Simulation summary

Task: estimate the hybrid DFT (HSE06) result for a cobalt dopant on a gold site (next to 4 Ag, 2 Au and 6 Zn) in Au₅Ag₂Zn₅ [#12] (site fraction 1/15).
Answer: substitution energy 0.32 eV